crystal	case	method	remark	result
aqueous conversion of [Sn(C2H3N3)2(H2O)3]²⁺ (roughly square pyramidal, singlet, ligand bound by 2 ring N, protonated at ring N ×2) to [Sn(C2H3N3)2(H2O)2]²⁺ (seesaw, singlet, ligand bound by 2 ring N, protonated at ring N ×2)	balanced by liquid water; ligand, in any protonation state: 1,2,4-triazole	LC-ωPBE-D3(BJ)/SMD//B3LYP-D4 with no outer waters	not checked against measurements	standard Gibbs energy difference (products − reactants) at 25 °C -10.9 kJ/mol
wurtzite GaN	Nᵢ–B_Ga center, charge 0, Cs symmetry, local vibrational mode: the 7th highest of 10, in a phonon gap	r2SCAN meta-GGA	its lab check passed, but had no case like this	Δω_harm (¹⁴N → ¹⁵N at the defect N) -4.2 1/cm; Δω_harm (¹¹B→¹⁰B at defect B) 1.7 1/cm
monoclinic ZrO₂	Ta_Zr–Ga_Zr center, in its lowest form at each charge	DD-r²SCAN	not checked against measurements	defect relaxation volume in charge state -1 at EF = E_VBM -2.9 Å3; charge-state -1 relaxation volume, Fermi level pinned to the conduction band edge -3.2 Å3
hafnon (HfSiO₄)	point defect Si_Hf, net spin 1 μB at charge +1 and 0 μB at charge 0	DD-r²SCAN	the same atoms are lower as another defect; the carrier moves to other atoms on the way, and a lower barrier may exist; such barriers missed their lab check, and real ones can be far lower	height of the crossing point above the initial-state minimum in the configuration coordinate diagram, hole capture at q = 0 0.04 eV; Marcus barrier for hole capture in charge state 0 0.00 eV
clean Cu(100) surface	S atom (bonded to H and C, and to 2 Cu of the surface) of intact adsorbed EtSH, coverage 0.99 per nm²	PBEsol ΔSCF on r²SCAN+rVV10 geometries	not checked against measurements	core-level S 2p3/2 binding-energy shift (relative to S bonded to H and C in gaseous EtSH, after adding the adsorbate-free surface's work function) -0.57 eV
otherwise H-covered Si(001)-2×1	band of the bend of SiH bonded to three Si (the higher in wavenumber of 2 such; one mode per cell) at the reacting site after the step BH3(g) → BH2* + H* (at neighbouring atoms of two dimers in one row (bare Si and bare Si)), 2.4 nm² cell	GGA-PBEsol	the product may have lower forms	ν̃_harm 642 1/cm
wurtzite-structure Al₀.₇₅Sc₀.₂₅N containing 2.08 at.% zinc and 2.08 at.% zirconium relative to total cations	stress-free, one quasi-random Al34Sc12ZrZnN48 cell, uniform polarization reversal through the layered hexagonal structure	r²SCAN+rVV10	-	average anion displacement relative to the cations 1.091 Å; effective charge of an anion over its travel -3.00 e
tmm adsorbed on Hf/N-terminated HfN(100)	tmm: trimethylenemethane	RPBE//rev-vdW-DF2	the same calculation in rev-vdW-DF2 missed its lab check	E_f (vs. CH₄(g), H₂(g)) 3.61 eV
a-Si₂N₂O	reaction Si-O + H2S → Si-SH + H-O of one molecule with one Si-O bond, lowest found in a search over such bonds	rev-vdW-DF2 on r²SCAN+rVV10 geometries	barely checked against measurements; a learned potential made the glass; probably about 0.2 eV too low, to judge by coupled cluster on molecules; the attacked bond doesn't fully break	saddle-point energy (isolated molecule + pristine glass taken as zero) 0.61 eV
MoTe₂ (2H polytype, P63/mmc) containing 5.4×10²⁰ C atoms per cm³ on 2.08% of its Te lattice sites	bulk layered crystal, periodic array of neutral dopants, at the undoped r2SCAN+rVV10 lattice, no spin-orbit coupling	LAK on r²SCAN+rVV10 geometries	not checked against measurements	theoretical mean energy of the in-gap impurity band above the valence band maximum 0.83 eV; theoretical lowest energy of the dopant-induced band in the gap, referenced to the top of the valence band 0.79 eV; theoretical upper limit of the impurity-induced band of gap states above the valence band maximum (VBM) 0.90 eV; filling factor of the impurity band within the energy gap 0.0 %; proportion of the impurity-induced gap states residing on carbon 9 %; contribution of the atoms neighboring C to the in-gap impurity band 11 %
wurtzite ZnO with Li on 8.33% of the cation sites and Y on 8.33% of the cation sites	stress-free, one quasi-random Zn40Li4Y4O48 cell	r²SCAN+rVV10	-	CN_eff(Zn) 3.9; mean bond length around Zn 1.969 Å; CN_eff(Li) 3.9; mean bond length around Li 1.985 Å; CN_eff(Y) 4.2; mean bond length around Y 2.148 Å
F-bearing amorphous Al₂O₃, rearranged	recoil ejection of F from the surface, kick along the outward normal to the F atom, which has 1 F-Al bond to the surface and is outermost, 1.11 nm² cell at 0 K, one trajectory after a recoil of 8.471 eV	r²SCAN molecular dynamics	a learned potential made the glass	peak restoring force on F 4.13 eV/Å; vertical distance risen by F at the point of strongest force 0.54 Å; exit angle relative to the surface normal as the fluorine breaks free 24 °; kinetic energy of F parallel to the surface at the moment of escape 0.21 eV; Ek(slab) when the F gets clear of the surface 0.28 eV; maximum atomic displacement in the slab as the F atom clears the surface 0.45 Å
bare (100) facet of CoO	reaction CoCl2(py)2* + 2 H* (on O) → Co vacancy holding 2 H + CoCl2(py)2(g) (py = pyridine) at a top Co atom (originally bonded to 5 O), 1.42 nm² cell	RPBE//r²SCAN+rVV10	not checked against measurements; a state may be metastable; a structure isn't fully relaxed	E_des of the etch product -0.47 eV
gas-phase reaction IrF₆ + PH₃ → Ir(PH₂)F₅ + HF	-	PW6B95-D3(BJ)//ωB97X-D3(BJ)	the same calculation in ωB97M-V missed its lab check on activation energies; strong spin-orbit coupling is left out	H(TS) − H(separated reactants) at 298 K, quartet path, step 2 of 2 22.6 kJ/mol
Zn segregant at the Ta-terminated Ir(111)/WC-type TaN(0001) coincidence interface	one solute atom per 1.02 nm², matched at 16:13 surface cells, rotated by 13.9°, TaN strained by 2.7% and 2.7%	RPBE	the same calculation in r2SCAN missed its lab check; an idealized interface, with no sites tried inside the TaN; the conductor would break within itself first	Rice-Wang strengthening energy per solute atom (positive = strengthening, negative = embrittling), solute remaining on the TaN surface -0.53 eV
reaction Ru(PhEt)(chd)* → Ru(cyclo[C(CHCH3)CHCHCHCHCH])(chd)* + H* on Ru(0001) precovered with 7.5 CO per nm²	1.59 nm² cell, PhEt: ethylbenzene, chd: 1,3-cyclohexadiene	harmonic transition-state theory on optB88-vdW//rev-vdW-DF2	the same calculation in rev-vdW-DF2 missed its lab check on clean surfaces' barriers; the barrier may be too high, as the path starts above the reactants' lowest state; may be too fast, as any rise to the separated fragments isn't counted	log10 kf(200 °C) in s⁻¹ 6.9; log10 kf(300 °C) in s⁻¹ 8.0; log10 kf(400 °C) in s⁻¹ 8.8